First-principles data

| crystal | functional | r(S-N), leaving ligand, reactant geometry [Å] | sum of Wiberg-Mayer bond orders to the leaving ligand | relaxed force constant of the cleaved bond, before cleavage [N/m] | Bader charge of the leaving ligand in the reactant [e] | vertical electronic dissociation energy (unrelaxed fragments) [kJ mol⁻¹] |
|---|---|---|---|---|---|---|
| the gas-phase reaction S(NH2)2 → S(NH2) + NH2 | PBE0-D3(BJ) | 1.672 | 0.99 | 337 | -0.47 | 277 |